Calculated properties

[LAK on r2SCAN geometries] InGaZnO4 in a low-density amorphous state at 4.75 g/cm³, In atom (bonded to 5 O at 2.04 to 2.38 Å), sample 2, generated by quenching, no defect introduced (remark: such values missed their lab check, which had only other elements; a learned potential made the glass): quadrupole coupling C_Q of ¹¹⁵In = -188 MHz
[r2SCAN+rVV10] α-SiO2(0001) (quartz, bare siloxane termination + 1.4 adsorbed HCl per nm²), surface area of 1.44 nm² per cell (remark: a rebuilt layer, which a real surface needn't reach; from a provisional projection): mean ICOHP of the intact back bonds to Si before the modification (surface O bonded to 1 H of the added atoms) = -8.95 eV, mean ICOHP of the intact back bonds to Si after the modification (surface O bonded to 1 H of the added atoms) = -9.45 eV
[harmonic transition-state theory on RPBE//rev-vdW-DF2] decomposition of surface-bound Al(C2H5)Cl to surface-bound AlCl and C2H5 on aluminum-terminated Al3Ta(110) (remark: no saddle, and the path may rise further): log10 of the forward rate constant in s⁻¹ (200 °C) = 6.2, log10 of the forward rate constant in s⁻¹ (300 °C) = 7.3, log10 of the forward rate constant in s⁻¹ (400 °C) = 8.0, log10 of the backward rate constant in s⁻¹ (300 °C, per site at unit coverages) = 11.9
[LAK on r2SCAN geometries] non-crystalline In–Ga–Zn oxide with [In]:[Ga]:[Zn] = 3:1:2, In atom (bonded to 5 O at 2.04 to 2.23 Å), sample 3, generated by quenching, no defect introduced (remark: such values missed their lab check, which had only other elements; a learned potential made the glass): quadrupole coupling C_Q of ¹¹⁵In = 371 MHz
[RPBE ΔSCF on r2SCAN+rVV10 geometries] O-precovered Ru(0001) (0.25 ML, hcp sites, 2×2), C atom (bonded to 3 H, and to Ru of the surface) of intact adsorbed AlMe3, coverage = 0.99/nm2 (remark: not checked against measurements; partly dissociated, with a bond stretched by over 18%; at best metastable, as a reacted form is lower): core-level C 1s binding-energy shift (relative to C bonded to 3 H and Al in gaseous AlMe3, after adding the adsorbate-free surface's work function) = -0.64 eV
[LAK with a full core hole on r2SCAN geometries] non-crystalline In–Ga–Zn oxide with [In]:[Ga]:[Zn] = 3:1:1, O atom (of a hydroxyl; neighbours In at 2.12 Å (which has 5 O), In at 2.31 Å (6 O); H at 0.979 Å; 0.98 Å from the defect) at interstitial H (charge +1; as a hydroxyl; nearest metals In at 2.5 Å, Ga at 2.6 Å, In at 2.7 Å, In at 2.7 Å and In at 2.8 Å) (remark: such values missed their lab check; a learned potential made the glass): shift of the onset of the O K-edge absorption (relative to the same atom without the defect) = 2.27 eV, shift of the centroid of the O K-edge absorption (relative to the same atom without the defect) = 1.13 eV
[scalar-relativistic r2SCAN] single gas-phase pair of neutral Na and Ti atoms, lowest-energy state found, with respect to the isolated atoms (remark: not checked against measurements; r2SCAN's free Ti atom has a configuration that isn't the lowest in CCSD(T)): interaction energy (2.2 Å apart) = 0.332 eV, interaction energy (2.4 Å apart) = -0.133 eV, interaction energy (2.6 Å apart) = -0.404 eV
[transition-state theory on r2SCAN+rVV10] Si0.5Ge0.5(100), with OH on each dimer's Si and H on its Ge, on alternate sides of the row, etch step (*Ge)(*GeH)(*Si)Si(OH) + HCl(g) → (*Ge)(*GeH)SiCl(OH) + *SiH (HCl breaking the Si-Si back bond), at the Si that starts bonded to O at 1.66, Si at 2.36, Ge at 2.40 and Ge at 2.47 Å, whose 2.36 Å bond breaks, 1.22 nm² cell (remark: this method missed its lab check on barriers; a lower path may exist; one random arrangement of the alloy): log10 of the rate of crossing the barrier in s⁻¹ (from the gas at 1 Torr, per free site, 25 °C) = -12.0, log10 of the rate of crossing the barrier in s⁻¹ (from the gas at 1 Torr, per free site, 250 °C) = -5.9, log10 of the rate of crossing the barrier in s⁻¹ (from the gas at 1 Torr, per free site, 600 °C) = -2.5, log10 of the rate constant of crossing the barrier in s⁻¹ (from the adsorbed state, 25 °C) = -9.3, log10 of the rate constant of crossing the barrier in s⁻¹ (from the adsorbed state, 250 °C) = 0.0, log10 of the rate constant of crossing the barrier in s⁻¹ (from the adsorbed state, 600 °C) = 5.0